Calculated properties

crystal  symmetry  system  method  remark  result
chalcopyrite MgSnP2  -  substitutional Co on the Sn site  DFT-HSE06  -  (+1/0) thermodynamic transition level above the valence band edge 0.10 eV; (+1/0) thermodynamic transition level below the conduction band edge 1.99 eV; (0/-1) thermodynamic transition level above the valence band edge 0.43 eV; (0/-1) thermodynamic transition level below the conduction band edge 1.66 eV; (-1/-2) thermodynamic transition level above the valence band edge 0.92 eV; (-1/-2) thermodynamic transition level below the conduction band edge 1.17 eV
Ir3Si5  P2_1/c, No. 14  substitutional N on the Si site, crystallographic site 4e, x/a = 0.45, y/b = 0.22, z/c = 0.31  DD-RSH-CAM  -  (-1/-3) thermodynamic transition level above the valence band edge 1.01 eV; (-1/-3) thermodynamic transition level below the conduction band edge 0.30 eV
β-Si3N4  P63/m  O on N's site next to O on N's site  DFT-r2SCAN  the host may rearrange around O_N–O_N(-2); some electrons of O_N–O_N(-3) may be the host's own  (-2/-3) thermodynamic transition level above the valence band edge 4.74 eV
ordered SrZr0.75Ti0.25O3  P-1, No. 2  substitutional N on the O site, crystallographic site 2i, (x, y, z) = (0.24, 0.73, 0.53)  DD-RSH-CAM  -  (+3/+2) thermodynamic transition level above the valence band edge 2.71 eV; (+3/+2) thermodynamic transition level below the conduction band edge 2.83 eV
ceria (CeO2)  Fm-3m  Sc on Ce's site  DFT-HSE06  the host may rearrange around Sc_Ce(+1)  (+1/-1) thermodynamic transition level above the valence band edge 0.79 eV; (+1/-1) thermodynamic transition level below the conduction band edge 2.73 eV
indium phosphide  -  defect pair of the P vacancy and substitutional Sn on the In site  DFT-r2SCAN  -  (+2/0) thermodynamic transition level above the valence band edge 0.50 eV
defect chalcopyrite HgAl2Se4  I-4  interstitial H  DFT-HSE06  -  (+1/-1) thermodynamic transition level above the valence band edge 2.07 eV; (+1/-1) thermodynamic transition level below the conduction band edge 0.34 eV
YZn3N3  P6_3/mmc, No. 194  substitutional Mg on the Y site  DFT-HSE06  -  (0/-1) thermodynamic transition level above the valence band edge 0.03 eV; (0/-1) thermodynamic transition level below the conduction band edge 1.82 eV
Y4Zr3O12  P-1, No. 2  substitutional Al on the Zr site, Wyckoff position 1a (0, 0, 0)  DFT-HSE06  further charges may be stable  (+1/-1) thermodynamic transition level above the valence band edge 1.37 eV; (+1/-1) thermodynamic transition level below the conduction band edge 4.45 eV
bismuth disulfide  C2/m, No. 12  interstitial H atom  DFT-HSE06  -  (+1/-1) thermodynamic transition level above the valence band edge 1.37 eV; (+1/-1) thermodynamic transition level below the conduction band edge 0.33 eV
AgCd2AlS4  I-42m, No. 121  substitutional N on the S site  r2SCAN with HSE06 band edges  -  (0/-1) thermodynamic transition level above the valence band edge 0.90 eV; (0/-1) thermodynamic transition level below the conduction band edge 1.57 eV
AgBi4F13  I-4, No. 82  F vacancy, Wyckoff site 8g, x = 0.07, y = 0.36, z = 0.89  r2SCAN with HSE06 band edges  further charges may be stable  (+1/-1) thermodynamic transition level above the valence band edge 3.78 eV; (+1/-1) thermodynamic transition level below the conduction band edge 1.88 eV
ZnRh2O4  Fd-3m  Rh on Zn's site  DFT-HSE06  -  (0/-1) thermodynamic transition level above the valence band edge 2.64 eV; (0/-1) thermodynamic transition level below the conduction band edge 0.26 eV
Ca2BiVO6  Cmc2_1, No. 36  substitutional F on the O site, 8b position, fractional coordinates 0.15, 0.5, 0.75  r2SCAN with HSE06 band edges  further charges may be stable  (+1/0) thermodynamic transition level above the valence band edge 2.97 eV; (+1/0) thermodynamic transition level below the conduction band edge 1.23 eV
Li4InAsO6  C2, No. 5  antisite In on the As sublattice  DFT-HSE06  -  (+2/+1) thermodynamic transition level above the valence band edge 0.95 eV; (+2/+1) thermodynamic transition level below the conduction band edge 3.95 eV; (+1/-2) thermodynamic transition level above the valence band edge 1.03 eV; (+1/-2) thermodynamic transition level below the conduction band edge 3.86 eV
AgZn2InTe4  I-42m  Sr on Ag's site  r2SCAN+rVV10 with HSE06 band edges  -  (+1/-1) thermodynamic transition level above the valence band edge 1.32 eV; (+1/-1) thermodynamic transition level below the conduction band edge 0.21 eV
La4N2Se3  C2/c, No. 15  substitutional Br on the Se site, Wyck. 8f, x/a = 0.12, y/b = 0.13, z/c = 0.54  DFT-HSE06  -  (+1/0) thermodynamic transition level above the valence band edge 2.35 eV; (+1/0) thermodynamic transition level below the conduction band edge 0.04 eV
barium indium niobate  Fm-3m, No. 225  O vacancy  DFT-HSE06  further charges may be stable  (+2/0) thermodynamic transition level above the valence band edge 3.06 eV; (+2/0) thermodynamic transition level below the conduction band edge 2.06 eV; (0/-1) thermodynamic transition level above the valence band edge 4.30 eV; (0/-1) thermodynamic transition level below the conduction band edge 0.82 eV; (-1/-2) thermodynamic transition level above the valence band edge 4.71 eV; (-1/-2) thermodynamic transition level below the conduction band edge 0.41 eV
chalcopyrite copper aluminum disulfide  -  S vacancy  r2SCAN with HSE06 band edges  -  (+2/0) thermodynamic transition level above the valence band edge 0.56 eV; (+2/0) thermodynamic transition level below the conduction band edge 2.59 eV; (0/-1) thermodynamic transition level above the valence band edge 2.23 eV; (0/-1) thermodynamic transition level below the conduction band edge 0.93 eV
silica  C222_1, No. 20  substitutional B on the Si site  r2SCAN with HSE06 band edges  further charges may be stable  (0/-1) thermodynamic transition level above the valence band edge 3.10 eV; (0/-1) thermodynamic transition level below the conduction band edge 4.38 eV
tritin octafluoride  P2_1/c, No. 14  substitutional S on the F site, crystallographic site 4e, x/a = 0.31, y/b = 0.04, z/c = 0.14  DFT-HSE06  further charges may be stable  (+3/+2) thermodynamic transition level above the valence band edge 0.35 eV; (+3/+2) thermodynamic transition level below the conduction band edge 4.15 eV; (+2/+1) thermodynamic transition level above the valence band edge 0.81 eV; (+2/+1) thermodynamic transition level below the conduction band edge 3.69 eV; (+1/-1) thermodynamic transition level above the valence band edge 1.67 eV; (+1/-1) thermodynamic transition level below the conduction band edge 2.83 eV
Zn2Te3O8  C2/c  Sm on Te's site, site 8f at 0.14 0.2 0.05  DFT-HSE06  further charges may be stable; 4f levels left out  (+1/-1) thermodynamic transition level above the valence band edge 1.34 eV; (+1/-1) thermodynamic transition level below the conduction band edge 3.41 eV
α-copper gallium oxide  -  interstitial H atom  DFT-HSE06  -  (+1/0) thermodynamic transition level above the valence band edge 0.69 eV; (+1/0) thermodynamic transition level below the conduction band edge 1.76 eV; (0/-1) thermodynamic transition level above the valence band edge 2.18 eV; (0/-1) thermodynamic transition level below the conduction band edge 0.27 eV
strontium selenite  P2_1/m, No. 11  substitutional F on the O site, crystallographic site 2e, x/a = 0.83, y/b = 0.25, z/c = 0.89  DD-RSH-CAM  -  (+1/0) thermodynamic transition level above the valence band edge 3.72 eV; (+1/0) thermodynamic transition level below the conduction band edge 3.07 eV; (0/-1) thermodynamic transition level above the valence band edge 3.97 eV; (0/-1) thermodynamic transition level below the conduction band edge 2.82 eV